First-principles data

r2SCAN meta-GGA run on In2Al5As7 in No. 160, on the lattice of In2Al5P7 finished: calculated VBM–CBM gap = 1.1 eV